Calculated properties

When rutile TiO2 with 2 Y for Ti and 1 W for Ti in 8 formula units (lowest arrangement found, stress-free, space group Imm2, the ideal rutile cell's axes a ≤ b, single domain at 0 K and fixed strain) is calculated with PBEsol (remark: the same calculation in r2SCAN+rVV10 missed its lab check; the cell is polar, so this may be a frozen ferroelectric's response; undoped rutile TiO2 comes out much too soft), the mean static permittivity is 52.5, the static permittivity along a is 57.9, the static permittivity along b is 57.9 and the static permittivity along c is 41.7.